| crystal | case | theory | remark | result |
|---|---|---|---|---|
| hydrolysis of Si(OSiH₃)₃–OH (a cluster mimicking SiO₂) at the Si–O bond promoted by NH₃(aq) | 3 additional explicit water molecules, 1 M etchant, associative mechanism | ωB97M-V/C-PCM//B3LYP-D4 | this method missed its lab check; in ωB97M-V/SMD it lies below a neighboring minimum, so is no barrier from that side | G_rel of the 2nd TS (H transfer, 25 °C, reference: reactants at infinite separation) 48.9 kJ mol⁻¹ |
| Sn-O scission by H₃PO₄(aq) in Sn(CH₃)₂(OH)-OSn(OH)₂CH₃ (Sn-oxo resist cluster model) | 3 additional explicit H₂O, etchant at 1 mol L⁻¹, path starting with binding of the new group at the metal center | LC-ωPBE-D3(BJ)/SMD//B3LYP-D4 | this method missed its lab check; no saddle was found, so a constrained structure stands in for it; includes the metal's uptake of water; the metal may hold too few waters; forms with a further bridge, which can be much lower, were left out | Gibbs energy of the Sn–O cleavage transition state (TS2) at 25 °C measured from the reactants at infinite separation -18.6 kJ mol⁻¹ |
| reaction of the SnO₂ model cluster Sn(OH)₃-OSn(OH)₃ with two molecules of HF in water that breaks the Sn–O bond | 3 extra explicit H2O, [preassociated etchant] = 1 M, via initial coordination of the entering group to the metal | ωB97M-V/SMD//B3LYP-D4 | this method missed its lab check; includes the metal's uptake of water; the metal may hold too few waters; forms with a further bridge, which can be much lower, were left out | Gibbs energy change from the separated reactants to transition state 2 (formation of the Sn–F bond accompanied by hydrogen transfer) at 25 °C -102.9 kJ mol⁻¹ |
| the aqueous cleavage of the Si-N bond of Si(OH)3-N(CH3)SiH3 (a cluster model of SiCN) by water (helped by H3PO4) | 3 further explicit waters, etchant at 1 mol/L, associative path | ωB97M-V/SMD//B3LYP-D4 | this method missed its lab check; in ωB97M-V/SMD it lies below a neighboring minimum, so is no barrier from that side | G_rel of the 2nd TS (H transfer, 25 °C, reference: reactants at infinite separation) 12.9 kJ mol⁻¹; relative Gibbs energy of TS3 (Si-N scission, 25 °C, separated reactants = 0) 18.1 kJ mol⁻¹ |
| the aqueous cleavage of the Si-O bond of Si(OH)2-O in the ring Si(OH)2O(SiH2O) (a cluster model of strained SiO2) by HF with HCl | 3 further explicit waters, etchant at 1 mol/L, its parts already together, associative path | r2SCAN-D4/SMD//B3LYP-D4 | this method missed its lab check; no saddle was found, so a constrained structure stands in for it; in ωB97M-V/SMD it lies below a neighboring minimum, so is no barrier from that side | Gibbs free energy ΔG at 25 °C of the second transition state, in which the Si–O bond breaks and H is transferred, referenced to infinitely separated reactants -29.0 kJ mol⁻¹ |
| scission by HF(aq) with CH3COOH(aq) of the Si–N bond in the Si(NH₂)₂(OH)-NHSiH₃ cluster model of SiN_x | explicit solvation by 3 extra waters, 1 molar etchant in preassociated form, associative channel | PBE0-D3(BJ)/SMD//B3LYP-D4 | this method missed its lab check; in ωB97M-V/SMD it lies below a neighboring minimum, so is no barrier from that side | G_rel of the 2nd TS (H transfer, 25 °C, reference: reactants at infinite separation) -59.4 kJ mol⁻¹; ΔG_TS4 relative to the sum of the isolated reactants (H transfer, T = 25 °C) -65.7 kJ mol⁻¹ |
| wet-etch step in which HF in water breaks the Sn-O bond of the SnO cluster model Sn(OH)-OSnOH | 3 additional explicit H₂O, etchant at 1 mol L⁻¹, path starting with binding of the new group at the metal center | ωB97M-V/SMD//B3LYP-D4 | this method missed its lab check; no saddle was found, so a constrained structure stands in for it; includes the metal's uptake of water; the metal may hold too few waters; forms with a further bridge, which can be much lower, were left out | Gibbs energy of the Sn–O cleavage transition state (TS2) at 25 °C measured from the reactants at infinite separation -81.7 kJ mol⁻¹ |
| Si(OSiH₃)₂(CH₃)–OSiH₃ + HF·H₃O⁺ (aqueous Si–O cleavage, low-k OSG cluster model) | explicit solvation by 3 extra waters, 1 molar etchant in preassociated form, associative channel | r2SCAN-D4/SMD//B3LYP-D4 | this method missed its lab check; in ωB97M-V/SMD it lies below a neighboring minimum, so is no barrier from that side | G_rel of the 2nd TS (H transfer, 25 °C, reference: reactants at infinite separation) 75.3 kJ mol⁻¹; relative Gibbs energy of TS3 (Si-O scission, 25 °C, separated reactants = 0) 62.5 kJ mol⁻¹ |